{"compound": "quartz-type germanium oxide", "system": "germanium vacancy, total magnetization (μB): 1 for q = -1, 0 for q = -2, metastable minimum for q = -1", "method": "DFT-r2SCAN", "remark": "one charge is never the lowest (negative U); one vibration describes it poorly; from an extrapolated curve; such values missed their lab check", "HR factor, q = -1, starting at the q = -2 geometry": 62}
{"compound": "cubic yttrium(III) oxide", "space_group": "Ia-3", "system": "nitrogen-on-oxygen substitution, spin magnetic moments of 0 and 1 μB in charge states +1 and 0, respectively", "method": "DD-r2SCAN", "remark": "one charge is never the lowest (negative U); the spin is unsure; a lower electronic state was found; one vibration describes it poorly; such values missed their lab check", "HR factor, q = +1, starting at the q = 0 geometry": 29, "effective phonon energy ħΩ in charge state +1, along the +1/0 configuration coordinate [meV]": 73, "HR factor, q = 0, starting at the q = +1 geometry": 110, "effective phonon energy ħΩ in charge state 0, along the +1/0 configuration coordinate [meV]": 40}
{"compound": "hexagonal lanthanum(III) oxide", "system": "interstitial oxygen, total magnetization (μB): 0 for q = 0, 1 for q = -1, metastable minimum for q = 0", "method": "DD-r2SCAN", "remark": "a lower electronic state was found; one charge is never the lowest (negative U); one vibration describes it poorly; from an extrapolated curve; such values missed their lab check", "HR factor, q = -1, starting at the q = 0 geometry": 210}
{"compound": "ordered Hf0.5Zr0.5O2", "space_group": "Pc", "system": "carbon–hydrogen defect pair (C_O–H_i), on the O sublattice with 1 Hf and 2 Zr neighbours, average bond length 2.11 Å, total magnetization 0 μB for q = +1 and 1 μB for q = 0", "method": "HISS", "remark": "a lower electronic state was found; one charge is never the lowest (negative U); one vibration describes it poorly; such values missed their lab check", "HR factor, q = +1, starting at the q = 0 geometry": 39, "effective phonon energy ħΩ in charge state +1, along the +1/0 configuration coordinate [meV]": 70, "effective phonon energy ħΩ in charge state 0, along the +1/0 configuration coordinate [meV]": 39}